First-principles data

DFT-PBE run on rubidium tin oxide (Rb₄SnO₄) (P1̄, no. 2), +2% [100] uniaxial strain finished: longest Rb–neighbour distance in the first coordination sphere = 3.404 angstrom, average transverse strain = -0.597 %
DFT-r2SCAN run on thallium osmium bromide (Tl₂OsBr₆) (Fm3̄m, no. 225), same cell size and shape as K₂OsBr₆ finished: density of states within about 0.2 eV of the Fermi energy = 0.549 states/eV per atom, electron spin polarization in an energy window around EF = -100 %, largest on-site spin moment = 1.220 Bohr magnetons